Calculated properties

r2SCAN on HSE06 geometries run on corundum (aluminium oxide), Ta_i center, charge 0, spin 1/2, about C1 symmetry, nucleus: Ta with 6 O at 2.16 to 2.22 Å and 2 Al at 2.31 Å, part of the defect and with the most spin (remark: transition-metal guests' couplings missed their lab check; the orbital term is left out, and may be large; the isotropic part lacks core polarization; in a test radical the isotropic part was over 25% off the all-electron value) finished: axial ¹⁸¹Ta hyperfine coupling b (A∥ = a + 2b) = 28.1 MHz
PBEsol run on zirconium(III) nitride in Fm-3m, random distribution of Si on the Zr sublattice, 12% of Zr sites, equivalent to 5.8 per 100 total lattice sites finished: density = 7.04 g/cm³, volume change from the perfect crystal with as many sites (uncertain by 0.5 points or more) = -2.2 %